First-principles data

Al3AgLi2O6 in C2/m
functional: DFT (PBE)
mean distance from the Ag site to its 2 nearest neighbours: 2.391 Å

Ag7InO4 in C2/m
functional: DFT (PBE)
mean distance from the Ag site to its 2 nearest neighbours: 2.099 Å

In3Ag5O4 in Pm
functional: DFT (PBE)
mean distance from the Ag site to its 2 nearest neighbours: 2.228 Å